{"formula": "W in place of one Si atom 4.4 Å below the Si-terminated tetragonal MoSi2(112) surface", "xc": "rev-vdW-DF2", "perpendicular height of tungsten measured from the outermost atoms of the clean surface [Å]": -3.76, "off-centre displacement of the tungsten atom [Å]": 0.60, "nearest W–Mo separation [Å]": 2.49, "nearest W–Si separation [Å]": 2.64, "Bader charge on W [e]": 0.26, "maximum host-atom displacement [Å]": 0.48}